DFT results

We ran r2SCAN on an In atom (bonded to 6 O; 3.85 Å from the defect) at an O vacancy holding one H (charge +1; as H on metal; the missing O was bonded to 1 In, 1 Ga and 2 Zn; nearest metals Ga at 1.9 Å, Zn at 2.0 Å, Zn at 2.4 Å, In at 2.8 Å and Zn at 3.6 Å) in amorphous In-Ga-Zn oxide (In:Ga:Zn = 1:3:6) (remark: such values missed their lab check, which had only other elements; a learned potential made the glass; the sign means little, as η is near 1) and found that its C_Q(¹¹⁵In) is -175 MHz and its electric field gradient asymmetry parameter is 0.98. When an In atom (bonded to 5 O; 3.93 Å from the defect) at interstitial H (charge +1; as a hydroxyl; nearest metals Ga at 2.5 Å, In at 2.6 Å, In at 2.8 Å, Zn at 2.8 Å and Ga at 2.8 Å) in InGaZnO4 in the amorphous state is calculated with LAK on r²SCAN geometries (remark: such values missed their lab check, which had only other elements; a learned potential made the glass), the C_Q(¹¹⁵In) is 438 MHz. When an In atom (bonded to 6 O at 2.09 to 2.60 Å) in In-Ga-Zn oxide (amorphous, 5:1:6 metal atomic ratio) (non-defective cell, melt-quench realization 1) is calculated with r2SCAN (remark: such values missed their lab check, which had only other elements; a learned potential made the glass), the C_Q(¹¹⁵In) is 222 MHz and the electric field gradient asymmetry parameter is 0.71. When an In atom (bonded to 5 O at 2.05 to 2.37 Å) in amorphous In-Ga-Zn oxide (In:Ga:Zn = 3:1:2) (defect-free, quenched sample 7) is calculated with r2SCAN (remark: such values missed their lab check, which had only other elements; a learned potential made the glass), the C_Q(¹¹⁵In) is 234 MHz and the electric field gradient asymmetry parameter is 0.60. We ran LAK on r²SCAN geometries on an In atom (bonded to 5 O at 2.06 to 2.27 Å) in In-Ga-Zn oxide (amorphous, 5:1:3 metal atomic ratio) (non-defective cell, melt-quench realization 2) (remark: such values missed their lab check, which had only other elements; a learned potential made the glass) and found that its C_Q(¹¹⁵In) is 215 MHz. When an In atom (bonded to 5 O; 2.91 Å from the defect) at interstitial H (charge +1; as a hydroxyl; nearest metals Ga at 2.5 Å, In at 2.7 Å, Zn at 2.7 Å, In at 2.9 Å and Ga at 2.9 Å) in amorphous In-Ga-Zn oxide (In:Ga:Zn = 1:2:1) is calculated with HSE06 on r²SCAN geometries (remark: such values missed their lab check, which had only other elements; a learned potential made the glass), the C_Q(¹¹⁵In) is 180 MHz. We ran r2SCAN on an In atom (neighbours O at 2.06, 2.18, 2.21, 2.34 and 2.52 Å; H at 1.76 Å; nearest metal Ga at 3.25 Å; 1.76 Å from the defect) at interstitial H (charge -1; as H on metal; nearest metals In at 1.8 Å, In at 2.2 Å, Ga at 2.3 Å, In at 2.6 Å and Ga at 3.5 Å) in amorphous indium gallium oxide with an atomic In:Ga ratio of 2:1 (remark: such values missed their lab check, which had only other elements; a learned potential made the glass; usually not the lowest form at this charge; the sign means little, as η is near 1) and found that its C_Q(¹¹⁵In) is -384 MHz and its electric field gradient asymmetry parameter is 0.97. We ran r2SCAN on an In atom (bonded to 5 O; 3.20 Å from the defect) at interstitial H (charge -1; as H on metal; nearest metals Zn at 1.6 Å, In at 1.8 Å, In at 3.0 Å, Ga at 3.2 Å and In at 3.2 Å) in In-Ga-Zn oxide (amorphous, 4:1:1 metal atomic ratio) (remark: such values missed their lab check, which had only other elements; a learned potential made the glass; usually not the lowest form at this charge; the sign means little, as η is near 1) and found that its C_Q(¹¹⁵In) is 255 MHz and its electric field gradient asymmetry parameter is 0.92. When an In atom (bonded to 6 O at 2.07 to 2.38 Å) in In-Ga-Zn oxide (amorphous, 1:1:2 metal atomic ratio) (non-defective cell, melt-quench realization 6) is calculated with r2SCAN (remark: such values missed their lab check, which had only other elements; a learned potential made the glass), the C_Q(¹¹⁵In) is -267 MHz and the electric field gradient asymmetry parameter is 0.88. We ran LAK on r²SCAN geometries on an In atom (bonded to 5 O; 3.20 Å from the defect) at interstitial H (charge +1; as a hydroxyl; nearest metals Zn at 2.6 Å, In at 2.6 Å, In at 2.6 Å, Zn at 3.0 Å and Ga at 3.0 Å) in In-Ga-Zn oxide (amorphous, 2:1:1 metal atomic ratio) (remark: such values missed their lab check, which had only other elements; a learned potential made the glass) and found that its C_Q(¹¹⁵In) is -312 MHz. When an In atom (bonded to 4 O; 3.08 Å from the defect) at an O vacancy holding one H (charge -1; as H on metal; the missing O was bonded to 3 In and 1 Ga; nearest metals In at 2.1 Å, Ga at 2.2 Å, In at 2.5 Å, In at 2.7 Å and In at 3.7 Å) in amorphous In-Ga oxide (In:Ga = 3:1) is calculated with LAK on r²SCAN geometries (remark: such values missed their lab check, which had only other elements; a learned potential made the glass; it may ionize in a larger cell; metals trap two of the electrons, and in HSE06 such forms are almost never as stable as charge +1), the C_Q(¹¹⁵In) is -230 MHz. When an In atom (bonded to 5 O; 3.88 Å from the defect) at an O vacancy (charge +2; the missing O was bonded to 4 In; nearest metals In at 2.1 Å, In at 2.2 Å, In at 2.9 Å, In at 3.0 Å and In at 3.9 Å) in In2O3 in the amorphous state is calculated with r2SCAN (remark: such values missed their lab check, which had only other elements; a learned potential made the glass), the C_Q(¹¹⁵In) is -252 MHz and the electric field gradient asymmetry parameter is 0.43.